First-principles data

With r2SCAN, we obtain for LaFeAl in C2/m a mean atomic volume of 21.9 Å^3/atom.